a CaAlSiH(11-20) slab (P3m1, #156) (8.2 Å film) was studied in r²SCAN, where its E_vac − E_VBM equals 4.34 eV.
Within r²SCAN, a neutral Al monovacancy (next to 6 Al, 2 Cu and 2 Pt) in Pt3Cu2Al10 (I4/mmm, #139) (30-atom cell) is found to have a density of states N(E) averaged over approximately E_F ± 0.4 eV of 0.352 states/eV per atom.
Sb replacing S in corundum-type indium sulfide (1 in 24) was studied in MS0 (remark: doubtful: it includes the strain energy of another functional's geometry), where its energy of substitution equals 2.72 eV.
Bi replacing Si in magnesium metasilicate post-perovskite (Cmcm, #63) (1 in 6) was studied in HSE, where its calculated max. energy gap near E_F equals 3.402 eV and its calculated energy separation between the highest filled and lowest empty states equals 0.000 eV. Measurements on undoped MgSiO3 (enstatite, Pbca) find a band gap of 8.8 eV (300 K, normal-incidence specular reflectance).
Within r2SCAN+rVV10, a neutral C interstitial in Ti4CrCN4 (R3m) (40-atom cell, from the pure elements) (remark: doubtful: it includes the strain energy of another functional's geometry) is found to have an E_form of 5.54 eV.
A neutral Tl-on-S antisite defect in RbTlS (C2/m, #12) (36-atom cell, from the pure elements) was studied in r2SCAN+D3(BJ), where its E_form equals 3.52 eV.
Cd replacing Zn in Cu2ZnSiSTe3 (Cm, #8) (1 in 4) was studied in DD-r2SCANH, where its calculated max. energy gap near E_F equals 1.129 eV and its calculated energy separation between the highest filled and lowest empty states equals 1.129 eV.
Within HSE, Te replacing Br (next to 5 Cs and 1 Rb) in Cs3RbBr4 (Cmmm, #65) (1 in 16) (remark: doubtful: two programs disagree under PBEsol) is found to have a maximum local spin moment of 0.795 μ_B.